Computed values

Crystal, Symmetry, Case, Method, Remark, Surface energy γ [J m-2], experimental value
rhombohedral Al4 As1 P3 (11-20) surface, "R3m, No. 160", 3.9 Å film, MACE-MPA-0 (machine-learned potential), -, 0.70, -
orthorhombic As1 Nb2 P1 (100) surface, "Imm2, No. 44", 5.1 Å film, revPBE, doubtful: it includes the strain energy of another functional's geometry, 2.20, -
hexagonal iron germanide (10-10) surface, -, 5.7 Å film, CHGNet 0.3.0 (machine-learned potential), -, 1.10, -
cubic Au1 In2 (110) surface, "Fm-3m, No. 225", 9.2 Å film, DFT-PBEsol, -, 0.73, -
hexagonal close-packed ruthenium (10-10) surface, -, 7.0 Å film, optB88-vdW, -, 3.17, -
Au3Cd2, C2/m, "(001) surface, 4.7 Å film", PW91, -, 0.95, -
trigonal Cd1 Sn2 Te3 (10-10) surface, "P-3m1, No. 164", 3.9 Å film, WC, -, 0.48, -
N-melilite La2Si3N4O3 (100) surface, -, 7.8 Å film, DFT-PBE, -, 2.11, -
orthorhombic Ag1 Cu3 Pt2 (010) surface, "Amm2, No. 38", 5.5 Å film, DFT-PBEsol, -, 1.82, -
rutile VO2, P42/mnm, "(100) surface, 11.3 Å film", DFT (LDA), -, 0.99, -
β-tin-type indium antimonide (100) surface, "I-4m2, No. 119", 8.7 Å film, PET-MAD-S 1.6 (machine-learned potential), -, 0.41, -
Na3AsSe4, P-421c, "(100) surface, 18.6 Å film", DFT-PBE, -, 0.21, -
orthorhombic Co1 Cu1 Si2 (010) surface, "Pmc21, No. 26", 11.3 Å film, PET-OMat-S (machine-learned potential), -, 1.46, -
ScAlN2, P3m1, "(11-20) surface, 5.0 Å film", WC, doubtful: it includes the strain energy of another functional's geometry, 1.83, -
orthorhombic Ge2 Hf1 Si4 Ta2 (001) surface, "C222, No. 21", 6.7 Å film, PET-OMat-S (machine-learned potential), -, 2.07, -
orthorhombic C3 Ta2 V1 (001) surface, "Immm, No. 71", 9.2 Å film, SevenNet-0 (machine-learned potential), -, 2.96, -
theta-TaN, P-6m2, "(11-20) surface, 5.9 Å film", PW91, doubtful: it includes the strain energy of another functional's geometry, 3.24, -
monoclinic Al6 As4 P1 Sb1 (010) surface, "Cm, No. 8", 12.3 Å film, PET-OMat-S (machine-learned potential), -, 0.71, -
orthorhombic Ge1 O4 Si1 (010) surface, "P21212, No. 18", 7.0 Å film, MACE-MPA-0 (machine-learned potential), -, 1.26, -
zinc-blende GaAs, F-43m, "(110) surface, 10.2 Å film", rSCAN, doubtful: it includes the strain energy of another functional's geometry, 0.71, "surface energy 0.86 J/m² (zinc-blende, (110) face)"
monoclinic Pb5 S2 Se3 (110) surface, "C2/m, No. 12", 8.2 Å film, DFT (LDA), doubtful: it includes the strain energy of another functional's geometry, 0.58, -
trigonal C1 N2 V3 (10-10) surface, "P-3m1, No. 164", 10.1 Å film, DFT-PBE, -, 2.07, -
tetragonal C1 Mo2 N1 Ta2 (100) surface, "I-4m2, No. 119", 8.7 Å film, SevenNet-l3i5 (machine-learned potential), -, 1.97, -
monoclinic Al1 As3 Ga1 In3 N2 (010) surface, "Cm, No. 8", 7.8 Å film, PBE+D3, doubtful: it includes the strain energy of another functional's geometry, 0.61, -
hexagonal Co1 Cu1 (11-20) surface, "P-6m2, No. 187", 7.5 Å film, DFT-PBE, -, 1.92, -
Cs2ScInF6, Fm-3m, "(110) surface, 10.0 Å film", PET-MAD-S 1.6 (machine-learned potential), -, 0.22, -
Ti2NbN3, Immm, "(001) surface, 13.6 Å film", PET-OMat-S (machine-learned potential), -, 2.36, -
NbC, P63/mmc, "(11-20) surface, 7.8 Å film", DFT-PBE, doubtful: it includes the strain energy of another functional's geometry, 3.11, NbC (Fm-3m): mean surface energy 2.35 J/m²
orthorhombic Cs1 Hg1 Se3 Y1 (110) surface, "Cmcm, No. 63", 4.1 Å film, PET-MAD-S 1.6 (machine-learned potential), -, 0.45, -
trigonal C1 Hf1 Mo1 N1 (11-20) surface, "P3m1, No. 156", 4.5 Å film, DFT (LDA), doubtful: it includes the strain energy of another functional's geometry, 3.25, -
CoTi, Pm-3m, "(110) surface, 4.2 Å film", DFT-PBEsol, doubtful, 1.97, -
orthorhombic Co2 Ni1 Si6 (100) surface, "Immm, No. 71", 5.7 Å film, DFT (LDA), doubtful: it includes the strain energy of another functional's geometry, 2.03, -